PBEsol gives AlGa3P3N in Pmm2, #25 an energy of formation of -0.44 eV/atom.